{"formula": "the reaction H2O* → OH* + H* on Ru(10-15) precovered with 1.8 acac per nm²", "case": "1.69 nm² cell, acac: acetylacetonate", "xc": "optB88-vdW//rev-vdW-DF2", "remark": "the same calculation in rev-vdW-DF2 missed its lab check on clean surfaces' barriers; the clean surface's cell may differ in width", "transition-state destabilization relative to the clean surface, both energies referenced to the gas (positive = less stable) [eV]": 0.13}